Relaxed structures from a DFT study of these cases:
- MoO2Cl2 adsorbed on a full inhibitor layer of ethanol (bound by EtOH → C2H5O* + ½ H2; 6.7 per nm²) on bare W(110)
- the reaction MoO2Cl2 → MoO2Cl* + Cl* at a full inhibitor layer of ethanol (bound by EtOH → C2H5O* + ½ H2; 6.7 per nm²) on bare W(110)
- the reaction [C2H5O]* + MoO2Cl2 → Cl* + [C2H5O]MoO2Cl* at a full inhibitor layer of ethanol (bound by EtOH → C2H5O* + ½ H2; 6.7 per nm²) on bare W(110)
- MoO2Cl2 adsorbed on a full inhibitor layer of ethanol (bound by EtOH → C2H5O* + ½ H2; 6.7 per nm²), less one molecule per cell, on bare W(110)
- the reaction MoO2Cl2 → MoOCl2* + O* at a full inhibitor layer of ethanol (bound by EtOH → C2H5O* + ½ H2; 6.7 per nm²), less one molecule per cell, on bare W(110)
- the reaction [C2H5O]* + MoO2Cl2 → Cl* + [C2H5O]MoO2Cl* at a full inhibitor layer of ethanol (bound by EtOH → C2H5O* + ½ H2; 6.7 per nm²), less one molecule per cell, on bare W(110)
- the reaction MoO2Cl2 → MoO2Cl2* (between the inhibitors) at a full inhibitor layer of ethanol (bound by EtOH → C2H5O* + ½ H2; 6.7 per nm²), less one molecule per cell, on bare W(110)

They can include metastable forms and reference structures, such as a clean host or a free molecule. Learned potentials proposed many of the starting structures, and made any amorphous part.

A slab (C20Cl2H50MoO12W84), relaxed in r2SCAN+rVV10 with the first 42 atoms held:
169
Lattice="12.9382 0 0 -5.9863 11.47 0 0 0 27.5" pbc="T T F"
W 3.862 0.273 6
W 11.586 0.819 6
W 6.373 1.365 6
W 1.159 1.912 6
W 8.883 2.458 6
W 3.669 3.004 6
W -1.545 3.55 6
W 6.179 4.096 6
W 0.965 4.643 6
W 8.69 5.189 6
W 3.476 5.735 6
W -1.738 6.281 6
W 5.986 6.827 6
W 0.772 7.374 6
W 8.497 7.92 6
W 3.283 8.466 6
W -1.931 9.012 6
W 5.793 9.558 6
W 0.579 10.104 6
W -4.635 10.651 6
W 3.09 11.197 6
W 0 0 8.235
W 7.724 0.546 8.235
W 2.51 1.092 8.235
W 10.235 1.639 8.235
W 5.021 2.185 8.235
W -0.193 2.731 8.235
W 7.531 3.277 8.235
W 2.317 3.823 8.235
W 10.042 4.37 8.235
W 4.828 4.916 8.235
W -0.386 5.462 8.235
W 7.338 6.008 8.235
W 2.124 6.554 8.235
W -3.09 7.101 8.235
W 4.635 7.647 8.235
W -0.579 8.193 8.235
W 7.145 8.739 8.235
W 1.931 9.285 8.235
W -3.283 9.832 8.235
W 4.441 10.378 8.235
W -0.772 10.924 8.235
W 8.888 2.462 10.446
W 3.862 0.267 10.492
W 11.577 0.808 10.478
W 6.376 1.375 10.466
W 1.16 1.917 10.469
W 3.665 3.008 10.5
W -1.547 3.549 10.472
W 6.192 4.107 10.456
W 0.961 4.646 10.482
W 8.695 5.197 10.474
W 3.484 5.752 10.493
W -1.73 6.296 10.46
W 5.987 6.836 10.475
W 0.766 7.379 10.472
W 8.501 7.91 10.472
W 3.285 8.469 10.475
W -1.931 9.011 10.479
W 5.768 9.527 10.521
W 0.571 10.088 10.467
W -4.636 10.646 10.461
W 3.091 11.182 10.482
W 7.721 0.562 12.524
W 10.038 4.383 12.541
W 0.059 0.065 12.6
W 5.112 2.209 12.643
W -0.28 2.707 12.636
W 4.807 4.92 12.605
W 2.174 6.51 12.601
W 7.116 8.678 12.601
W -3.22 9.839 12.647
W 2.42 1.019 12.652
W 10.24 1.678 12.683
W 7.485 3.284 12.682
W 2.345 3.743 12.715
W -0.359 5.471 12.682
W 7.337 6.03 12.655
W -3.094 7.118 12.679
W -0.541 8.145 12.651
W 1.927 9.297 12.685
W 4.316 10.374 12.74
W -0.802 10.948 12.68
W 4.642 7.669 12.896
O 3.114 5.164 14.09
O 6.416 10.16 14.055
O 10.151 0.347 14.306
O 5 0.894 14.278
O 2.564 2.324 14.293
O -0.113 4.09 14.291
O 7.345 4.659 14.329
O -3.465 8.517 14.321
O 0.661 8.811 14.325
O 4.767 7.684 14.811
H 8.185 0.143 14.927
H 0.8 1.711 15.143
H 11.005 3.571 15.093
H 1.128 6.98 15.144
H 6.741 1.499 15.195
H 9.2 4.392 15.193
H -1.656 8.353 15.284
H -4.926 10.548 15.271
C 9.201 0.239 15.362
C -0.955 3.932 15.448
C 8.247 4.893 15.418
H 6.705 7.396 15.434
C 6.984 10.2 15.395
C 5.733 1.157 15.476
C 1.777 2.092 15.473
C 3.043 5.239 15.544
H 8.461 5.964 15.464
C 0.908 8.002 15.486
C -2.647 8.775 15.474
H 4.931 4.212 15.579
H -1.518 5.996 15.583
H 5.651 6.03 15.629
H -2.515 9.857 15.561
H 9.096 2.334 15.733
C 5.685 7.113 15.73
H 2.705 0.199 15.846
H 2.013 5.005 15.819
H 3.24 6.28 15.789
H 2.947 8.607 15.793
H 7.017 9.175 15.753
H 0.154 10.552 15.784
H 3.393 10.764 15.878
H 12.139 0.625 15.991
H 5.243 1.994 15.978
H 1.61 3.042 15.978
H -0.526 3.149 16.077
H -0.024 7.946 16.057
C 4.04 4.32 16.206
C -1.091 5.216 16.221
C 9.283 1.418 16.294
C 2.434 1.099 16.398
H 3.632 3.331 16.371
C 2.013 8.543 16.354
C 6.227 11.072 16.355
C -0.199 11.408 16.361
H 5.225 10.689 16.534
H 7.305 3.379 16.631
H -0.124 5.561 16.592
C 7.674 4.4 16.729
H -3.339 7.124 16.689
C -3.236 8.208 16.745
H 10.265 1.49 16.762
H 1.758 9.522 16.757
H -1.179 11.17 16.774
H 3.336 1.496 16.861
H -4.212 8.641 16.968
H 8.534 1.329 17.083
H 6.85 5.026 17.069
H -1.744 5.061 17.084
H 6.471 0.107 17.196
H 1.74 0.845 17.201
H 4.337 4.733 17.171
C 5.385 7.532 17.154
H 2.159 7.862 17.196
H 5.344 8.617 17.247
H 6.758 11.075 17.311
H 8.45 4.411 17.5
H 4.432 7.129 17.502
H -2.568 8.433 17.581
H 6.17 7.166 17.821
O 0.735 3.313 18.272
O 2.129 5.757 18.384
Mo 1.137 4.661 19.229
Cl -0.757 5.72 19.94
Cl 2.177 3.975 21.131

A slab (C20Cl2H50MoO12W84), relaxed in r2SCAN+rVV10 with the first 42 atoms held:
169
Lattice="12.9382 0 0 -5.9863 11.47 0 0 0 27.5" pbc="T T F"
W 3.862 0.273 6
W 11.586 0.819 6
W 6.373 1.365 6
W 1.159 1.912 6
W 8.883 2.458 6
W 3.669 3.004 6
W -1.545 3.55 6
W 6.179 4.096 6
W 0.965 4.643 6
W 8.69 5.189 6
W 3.476 5.735 6
W -1.738 6.281 6
W 5.986 6.827 6
W 0.772 7.374 6
W 8.497 7.92 6
W 3.283 8.466 6
W -1.931 9.012 6
W 5.793 9.558 6
W 0.579 10.104 6
W -4.635 10.651 6
W 3.09 11.197 6
W 0 0 8.235
W 7.724 0.546 8.235
W 2.51 1.092 8.235
W 10.235 1.639 8.235
W 5.021 2.185 8.235
W -0.193 2.731 8.235
W 7.531 3.277 8.235
W 2.317 3.823 8.235
W 10.042 4.37 8.235
W 4.828 4.916 8.235
W -0.386 5.462 8.235
W 7.338 6.008 8.235
W 2.124 6.554 8.235
W -3.09 7.101 8.235
W 4.635 7.647 8.235
W -0.579 8.193 8.235
W 7.145 8.739 8.235
W 1.931 9.285 8.235
W -3.283 9.832 8.235
W 4.441 10.378 8.235
W -0.772 10.924 8.235
W 3.864 0.271 10.493
W 11.576 0.804 10.472
W 6.368 1.368 10.464
W 1.161 1.916 10.474
W 8.883 2.452 10.452
W 3.658 3.006 10.494
W -1.539 3.558 10.457
W 6.195 4.104 10.458
W 0.961 4.65 10.482
W 8.688 5.192 10.465
W 3.491 5.751 10.492
W -1.729 6.316 10.47
W 5.992 6.835 10.49
W 0.77 7.383 10.459
W 8.498 7.911 10.475
W 3.284 8.464 10.471
W -1.926 9.025 10.497
W 5.769 9.524 10.5
W 0.57 10.087 10.487
W -4.64 10.655 10.457
W 3.074 11.177 10.478
W 10.042 4.39 12.538
W 0.047 0.076 12.618
W 7.792 0.534 12.592
W 10.269 1.731 12.628
W 5.119 2.215 12.631
W -0.283 2.697 12.637
W 4.806 4.917 12.603
W 2.161 6.541 12.594
W -3.115 7.069 12.644
W 7.122 8.693 12.624
W -3.255 9.853 12.62
W 2.428 1.024 12.674
W 7.491 3.293 12.677
W 2.361 3.741 12.705
W -0.361 5.479 12.677
W 7.355 6.047 12.689
W 1.884 9.234 12.698
W 4.343 10.306 12.686
W -0.726 11.021 12.68
W -0.557 8.127 12.758
W 4.627 7.65 12.914
O 6.178 10.209 14.013
O 9.504 0.362 14.055
O 3.111 5.175 14.071
O -2.329 8.47 14.074
O 5.025 0.903 14.304
O 2.563 2.35 14.297
O -0.084 4.092 14.262
O 7.337 4.63 14.346
O 0.65 8.822 14.412
O 4.726 7.619 14.844
H 11.004 3.667 15.038
H 6.844 1.39 15.119
H 1.273 6.983 15.107
H 0.808 1.838 15.218
H 9.164 4.265 15.228
C -0.939 3.948 15.413
C 8.243 4.822 15.444
H -2.718 9.978 15.401
C 9.177 0.182 15.46
C 5.823 1.161 15.458
C 1.807 2.174 15.504
H 5.029 4.297 15.509
C 3.093 5.226 15.524
H 8.515 5.877 15.482
H 6.665 7.534 15.507
C 0.96 7.955 15.514
C -2.404 8.932 15.456
C 6.232 10.11 15.462
H 2.194 11.21 15.478
H 11.768 0.737 15.559
H -1.333 6.037 15.587
H 5.789 6.039 15.594
H 8.663 2.235 15.687
H 5.357 9.524 15.725
H 7.125 9.528 15.699
H 2.076 4.983 15.836
H 3.294 6.264 15.775
C 5.686 7.109 15.757
H 8.622 8.035 15.788
H 2.499 0.192 15.942
H 5.437 2.067 15.931
H 2.946 8.684 15.882
H -1.393 8.916 15.854
H 0.137 10.561 15.884
H 3.876 10.91 15.864
H -0.569 3.117 16.015
H 1.704 3.138 16.001
C 4.123 4.305 16.123
H 0.038 7.767 16.07
C 9.234 1.478 16.218
H 3.769 3.286 16.185
C -1.003 5.211 16.224
C 6.261 11.439 16.166
H 10.253 1.841 16.347
C -3.353 8.123 16.294
H 0.321 0.287 16.37
C 2.464 1.173 16.421
C 2.015 8.524 16.429
C -0.179 11.462 16.411
H -2.969 7.124 16.495
H 3.481 1.465 16.673
H 7.216 3.381 16.695
H -0.035 5.464 16.662
C 7.649 4.379 16.766
H -1.172 11.294 16.826
H 1.691 9.457 16.89
H -1.716 5.084 17.043
H 4.385 4.638 17.129
H 6.871 5.057 17.109
H 5.742 11.379 17.125
H 6.493 0.176 17.242
H 8.798 1.34 17.211
C 5.33 7.396 17.205
H 2.203 7.808 17.233
H -3.505 8.629 17.251
H 1.895 1.104 17.35
H 5.188 8.46 17.396
H 8.436 4.354 17.525
H 4.417 6.883 17.512
H 6.139 7.051 17.853
O -0.184 2.409 18.175
Cl 1.82 4.948 18.808
Mo 0.201 3.45 19.472
Cl -1.6 4.773 19.976
O 0.724 2.6 20.833

A slab (C20Cl2H50MoO12W84, net moment 0.6 μB), relaxed in r2SCAN+rVV10 with the first 42 atoms held:
169
Lattice="12.9382 0 0 -5.9863 11.47 0 0 0 27.5" pbc="T T F"
W 3.862 0.273 6
W 11.586 0.819 6
W 6.373 1.365 6
W 1.159 1.912 6
W 8.883 2.458 6
W 3.669 3.004 6
W -1.545 3.55 6
W 6.179 4.096 6
W 0.965 4.643 6
W 8.69 5.189 6
W 3.476 5.735 6
W -1.738 6.281 6
W 5.986 6.827 6
W 0.772 7.374 6
W 8.497 7.92 6
W 3.283 8.466 6
W -1.931 9.012 6
W 5.793 9.558 6
W 0.579 10.104 6
W -4.635 10.651 6
W 3.09 11.197 6
W 0 0 8.235
W 7.724 0.546 8.235
W 2.51 1.092 8.235
W 10.235 1.639 8.235
W 5.021 2.185 8.235
W -0.193 2.731 8.235
W 7.531 3.277 8.235
W 2.317 3.823 8.235
W 10.042 4.37 8.235
W 4.828 4.916 8.235
W -0.386 5.462 8.235
W 7.338 6.008 8.235
W 2.124 6.554 8.235
W -3.09 7.101 8.235
W 4.635 7.647 8.235
W -0.579 8.193 8.235
W 7.145 8.739 8.235
W 1.931 9.285 8.235
W -3.283 9.832 8.235
W 4.441 10.378 8.235
W -0.772 10.924 8.235
W 8.888 2.462 10.446
W 3.862 0.267 10.492
W 11.577 0.808 10.478
W 6.376 1.375 10.466
W 1.16 1.917 10.469
W 3.665 3.007 10.5
W -1.548 3.55 10.472
W 6.192 4.106 10.456
W 0.96 4.646 10.482
W 8.695 5.197 10.474
W 3.483 5.752 10.493
W -1.73 6.296 10.459
W 5.987 6.835 10.476
W 0.766 7.379 10.472
W 8.501 7.91 10.473
W 3.285 8.469 10.475
W -1.931 9.011 10.479
W 5.768 9.527 10.521
W 0.571 10.088 10.467
W -4.636 10.646 10.461
W 3.091 11.182 10.482
W 7.721 0.562 12.524
W 10.038 4.383 12.542
W 0.059 0.065 12.6
W 5.112 2.209 12.643
W -0.281 2.707 12.635
W 4.807 4.92 12.606
W 2.174 6.51 12.601
W 7.116 8.679 12.601
W -3.219 9.839 12.647
W 2.42 1.019 12.652
W 10.24 1.678 12.683
W 7.485 3.283 12.681
W 2.344 3.743 12.716
W -0.36 5.471 12.682
W 7.337 6.029 12.656
W -3.094 7.118 12.679
W -0.541 8.145 12.651
W 1.928 9.296 12.684
W 4.316 10.374 12.74
W -0.801 10.947 12.68
W 4.641 7.669 12.896
O 3.114 5.164 14.087
O 6.415 10.159 14.054
O 10.15 0.347 14.304
O 5.002 0.894 14.276
O 2.564 2.323 14.29
O -0.116 4.09 14.287
O 7.347 4.654 14.329
O -3.465 8.517 14.319
O 0.663 8.811 14.322
O 4.768 7.681 14.809
H 8.184 0.144 14.925
H 0.799 1.711 15.142
H 11.004 3.571 15.09
H 1.129 6.981 15.143
H 6.741 1.5 15.196
H 9.201 4.391 15.195
H -1.657 8.352 15.284
H -4.927 10.547 15.272
C 9.2 0.239 15.361
C -0.957 3.933 15.446
C 8.247 4.89 15.419
H 6.705 7.395 15.436
C 6.983 10.2 15.395
C 5.733 1.158 15.476
C 1.776 2.092 15.472
C 3.043 5.238 15.543
H 8.459 5.963 15.464
C 0.91 8.003 15.485
C -2.647 8.774 15.473
H 4.931 4.211 15.577
H -1.522 5.997 15.58
H 5.65 6.028 15.63
H -2.515 9.857 15.56
H 9.096 2.334 15.732
C 5.684 7.112 15.731
H 2.704 0.199 15.847
H 2.014 5.004 15.818
H 3.238 6.279 15.788
H 2.948 8.608 15.794
H 7.015 9.175 15.753
H 0.154 10.553 15.785
H 3.391 10.764 15.876
H 12.138 0.625 15.991
H 5.242 1.995 15.976
H 1.61 3.041 15.977
H -0.526 3.152 16.076
H -0.023 7.947 16.055
C 4.04 4.319 16.204
C -1.094 5.218 16.217
C 9.283 1.418 16.293
C 2.432 1.1 16.398
H 3.632 3.331 16.37
C 2.014 8.543 16.355
C 6.226 11.072 16.355
C -0.2 11.409 16.361
H 5.224 10.689 16.534
H 7.306 3.377 16.633
H -0.126 5.562 16.588
C 7.674 4.398 16.731
H -3.34 7.124 16.688
C -3.237 8.208 16.744
H 10.264 1.489 16.762
H 1.758 9.522 16.758
H -1.18 11.172 16.774
H 3.334 1.497 16.861
H -4.213 8.642 16.967
H 8.534 1.329 17.082
H 6.851 5.024 17.07
H -1.743 5.063 17.083
H 6.47 0.108 17.197
H 1.739 0.848 17.201
H 4.336 4.731 17.17
C 5.381 7.531 17.154
H 2.158 7.86 17.195
H 5.341 8.617 17.247
H 6.757 11.076 17.31
H 8.45 4.409 17.501
H 4.428 7.128 17.501
H -2.569 8.431 17.581
H 6.165 7.165 17.822
O 0.73 3.29 18.231
O 2.137 5.764 18.344
Mo 1.147 4.648 19.178
Cl -0.748 5.702 19.926
Cl 2.176 3.969 21.098

A slab (C20Cl2H50MoO12W84), relaxed in r2SCAN+rVV10 with the first 42 atoms held:
169
Lattice="12.9382 0 0 -5.9863 11.47 0 0 0 27.5" pbc="T T F"
W 3.862 0.273 6
W 11.586 0.819 6
W 6.373 1.365 6
W 1.159 1.912 6
W 8.883 2.458 6
W 3.669 3.004 6
W -1.545 3.55 6
W 6.179 4.096 6
W 0.965 4.643 6
W 8.69 5.189 6
W 3.476 5.735 6
W -1.738 6.281 6
W 5.986 6.827 6
W 0.772 7.374 6
W 8.497 7.92 6
W 3.283 8.466 6
W -1.931 9.012 6
W 5.793 9.558 6
W 0.579 10.104 6
W -4.635 10.651 6
W 3.09 11.197 6
W 0 0 8.235
W 7.724 0.546 8.235
W 2.51 1.092 8.235
W 10.235 1.639 8.235
W 5.021 2.185 8.235
W -0.193 2.731 8.235
W 7.531 3.277 8.235
W 2.317 3.823 8.235
W 10.042 4.37 8.235
W 4.828 4.916 8.235
W -0.386 5.462 8.235
W 7.338 6.008 8.235
W 2.124 6.554 8.235
W -3.09 7.101 8.235
W 4.635 7.647 8.235
W -0.579 8.193 8.235
W 7.145 8.739 8.235
W 1.931 9.285 8.235
W -3.283 9.832 8.235
W 4.441 10.378 8.235
W -0.772 10.924 8.235
W 6.194 4.11 10.42
W 5.982 6.835 10.444
W 3.278 8.464 10.446
W -1.93 8.983 10.449
W 3.866 0.252 10.495
W 11.576 0.821 10.457
W 6.391 1.395 10.482
W 1.162 1.9 10.498
W 8.856 2.433 10.477
W 3.65 2.99 10.498
W -1.55 3.552 10.461
W 0.968 4.639 10.474
W 8.684 5.18 10.484
W 3.478 5.747 10.488
W -1.726 6.307 10.493
W 0.762 7.381 10.467
W 8.505 7.909 10.455
W 5.764 9.55 10.479
W 0.585 10.101 10.476
W -4.624 10.652 10.483
W 3.086 11.19 10.493
W 9.999 4.283 12.528
W 10.24 1.648 12.628
W 5.081 2.268 12.554
W -0.253 2.752 12.621
W 4.86 4.926 12.606
W -0.332 5.422 12.631
W 7.295 5.981 12.592
W 2.157 6.501 12.58
W 7.112 8.755 12.617
W 1.914 9.266 12.626
W -3.309 9.769 12.642
W -0.797 10.866 12.577
W -0.003 0.085 12.669
W 2.352 3.738 12.71
W 4.345 10.326 12.671
W 7.697 0.561 12.832
W -3.05 7.11 12.78
W 4.663 7.716 12.847
W -0.582 8.196 12.767
W 2.518 1.075 12.87
W 7.496 3.304 12.928
O 4.524 0.864 14.018
O 3.211 5.179 14.055
O 10.272 0.238 14.26
O -0.414 4.266 14.35
O -3.53 10.93 14.287
O 2.331 2.466 14.45
O -1.663 7.37 14.389
O 0.797 8.704 14.377
O 6.924 11.348 14.646
O 7.548 0.601 14.745
O 7.425 3.489 14.813
H 10.624 3.641 14.832
Cl 8.381 6.494 14.766
O 4.698 7.538 14.759
Mo -5.025 9.826 14.811
H 2.213 7.37 14.983
H 0.462 1.91 15.122
H 11.483 1.545 15.249
C -1.534 4.321 15.234
H -1.924 5.339 15.225
H 0.54 6.842 15.249
C 1.219 7.698 15.31
C 4.714 1.151 15.438
C 10.625 0.907 15.476
H 5.721 1.56 15.52
C 1.35 2.418 15.502
H 4.882 3.69 15.546
C 3.276 5.123 15.506
H -2.802 8.71 15.459
C -1.882 8.133 15.587
H 5.578 9.156 15.624
H 9.779 1.561 15.684
H 3.988 1.922 15.664
H 1.065 3.443 15.712
H 5.387 5.374 15.653
H -1.071 8.851 15.66
H 3.832 9.109 15.725
H 0.991 10.391 15.71
H 2.705 10.657 15.652
H 2.471 4.478 15.847
C 4.726 8.477 15.795
C 1.748 11.163 15.803
H 9.018 4.194 15.862
H 3.095 6.129 15.869
C 8.17 3.524 16.003
C 4.622 4.661 15.961
H 8.546 2.519 16.185
H -0.698 10.676 16.161
H -2.432 10.969 16.218
C -1.458 11.429 16.339
H 2.027 0.679 16.606
C 10.935 0.094 16.718
C -1.203 3.929 16.662
H 5.891 11.031 16.654
C 1.8 1.73 16.768
H -0.926 2.882 16.762
H -2.839 6.634 16.827
C -1.973 7.296 16.839
C 1.314 8.161 16.756
H 2.136 8.854 16.922
H -0.384 4.541 17.049
H -1.07 6.704 16.992
Cl 7.962 9.063 17.05
H 4.159 10.866 16.986
H 4.626 4.593 17.051
H 7.068 5.015 17.121
H 0.392 8.626 17.104
C 7.666 0.326 17.181
H 2.66 2.22 17.23
C 7.393 3.98 17.218
H 5.757 7.228 17.209
C 4.859 7.843 17.162
H 6.781 0.949 17.291
H -2.077 4.112 17.292
H 4.623 0.296 17.374
H 8.538 0.933 17.416
H 6.525 3.347 17.402
H 3.992 7.23 17.411
H 1.491 7.282 17.382
H 11.017 0.809 17.543
H 0.972 1.775 17.481
H -2.09 7.97 17.691
H 4.955 8.624 17.919
H 1.622 11.003 17.933
H 8.051 3.91 18.089

A slab (C20Cl2H50MoO12W84, net moment 0.8 μB), relaxed in r2SCAN+rVV10 with the first 42 atoms held:
169
Lattice="12.9382 0 0 -5.9863 11.47 0 0 0 27.5" pbc="T T F"
W 3.862 0.273 6
W 11.586 0.819 6
W 6.373 1.365 6
W 1.159 1.912 6
W 8.883 2.458 6
W 3.669 3.004 6
W -1.545 3.55 6
W 6.179 4.096 6
W 0.965 4.643 6
W 8.69 5.189 6
W 3.476 5.735 6
W -1.738 6.281 6
W 5.986 6.827 6
W 0.772 7.374 6
W 8.497 7.92 6
W 3.283 8.466 6
W -1.931 9.012 6
W 5.793 9.558 6
W 0.579 10.104 6
W -4.635 10.651 6
W 3.09 11.197 6
W 0 0 8.235
W 7.724 0.546 8.235
W 2.51 1.092 8.235
W 10.235 1.639 8.235
W 5.021 2.185 8.235
W -0.193 2.731 8.235
W 7.531 3.277 8.235
W 2.317 3.823 8.235
W 10.042 4.37 8.235
W 4.828 4.916 8.235
W -0.386 5.462 8.235
W 7.338 6.008 8.235
W 2.124 6.554 8.235
W -3.09 7.101 8.235
W 4.635 7.647 8.235
W -0.579 8.193 8.235
W 7.145 8.739 8.235
W 1.931 9.285 8.235
W -3.283 9.832 8.235
W 4.441 10.378 8.235
W -0.772 10.924 8.235
W 6.193 4.11 10.419
W 5.981 6.835 10.443
W 3.278 8.465 10.446
W -1.929 8.982 10.447
W 3.865 0.251 10.495
W 11.576 0.82 10.456
W 6.391 1.394 10.482
W 1.159 1.898 10.501
W 8.856 2.433 10.476
W 3.649 2.991 10.496
W -1.551 3.551 10.461
W 0.968 4.639 10.474
W 8.684 5.181 10.484
W 3.478 5.748 10.488
W -1.726 6.306 10.493
W 0.762 7.38 10.467
W 8.506 7.908 10.455
W 5.764 9.553 10.478
W 0.584 10.101 10.475
W -4.623 10.651 10.488
W 3.085 11.191 10.493
W 9.997 4.285 12.528
W 10.239 1.647 12.627
W 5.079 2.268 12.551
W -0.256 2.752 12.618
W 4.86 4.923 12.606
W -0.332 5.42 12.631
W 7.296 5.98 12.592
W 2.158 6.5 12.581
W 7.111 8.755 12.615
W 1.913 9.266 12.625
W -3.296 9.76 12.642
W -0.794 10.864 12.578
W -0.009 0.076 12.699
W 2.351 3.74 12.709
W 4.347 10.324 12.669
W 7.697 0.561 12.831
W -3.051 7.104 12.787
W 4.663 7.716 12.849
W -0.586 8.195 12.769
W 2.513 1.075 12.862
W 7.495 3.302 12.927
O 4.521 0.863 14.012
O 3.214 5.177 14.055
O 10.263 0.241 14.259
O -0.412 4.265 14.349
O -3.547 10.932 14.253
O 2.324 2.466 14.444
O -1.661 7.368 14.392
O 0.798 8.694 14.373
O 6.949 11.349 14.638
O 7.543 0.598 14.744
O 7.422 3.484 14.811
H 10.625 3.642 14.83
Cl 8.392 6.471 14.771
O 4.691 7.535 14.759
Mo -5.018 9.774 14.822
H 2.214 7.362 14.982
H 0.451 1.923 15.115
H 11.494 1.533 15.244
C -1.532 4.32 15.234
H -1.92 5.339 15.227
H 0.54 6.834 15.248
C 1.22 7.69 15.308
C 4.706 1.148 15.433
C 10.63 0.905 15.475
H 5.713 1.556 15.519
C 1.344 2.419 15.498
H 4.892 3.692 15.542
C 3.28 5.118 15.506
H -2.797 8.712 15.465
C -1.878 8.13 15.592
H 5.572 9.15 15.627
H 2.699 10.651 15.647
H 9.792 1.567 15.688
H 3.981 1.921 15.656
H 1.071 3.444 15.718
H 5.391 5.377 15.655
H -1.064 8.845 15.664
H 3.825 9.107 15.723
H 0.985 10.384 15.702
H 2.479 4.468 15.845
C 4.718 8.473 15.797
C 1.741 11.156 15.799
H 9.027 4.148 15.868
H 3.095 6.122 15.871
C 8.163 3.497 16.004
C 4.628 4.66 15.959
H 8.514 2.482 16.18
H -0.704 10.677 16.164
H -2.442 10.958 16.189
C -1.473 11.425 16.329
H 2.009 0.664 16.581
H 5.889 11.013 16.637
C 10.939 0.084 16.711
C -1.202 3.925 16.661
C 1.788 1.713 16.756
H -0.929 2.877 16.76
H -2.837 6.633 16.832
C -1.969 7.292 16.843
C 1.315 8.155 16.753
H 2.136 8.848 16.918
H -0.382 4.534 17.049
H 4.632 4.59 17.05
H -1.068 6.698 16.994
H 4.157 10.864 16.982
H 7.084 5.005 17.122
H 0.392 8.62 17.1
Cl 7.955 9.043 17.076
C 7.657 0.311 17.181
H 2.651 2.193 17.225
C 7.394 3.965 17.218
H 5.744 7.223 17.214
C 4.846 7.838 17.163
H 6.773 0.936 17.293
H -2.076 4.11 17.291
H 4.586 0.29 17.367
H 8.531 0.914 17.421
H 6.517 3.346 17.403
H 3.978 7.226 17.411
H 1.491 7.276 17.38
H 11.034 0.796 17.538
H 0.96 1.755 17.469
H -2.083 7.966 17.695
H 4.941 8.62 17.92
H 1.61 10.984 17.927
H 8.052 3.885 18.088
